Li3BrCl2 [Imm2, #44] was studied in r2SCAN, where its volume equals 21.9 Å³ per atom.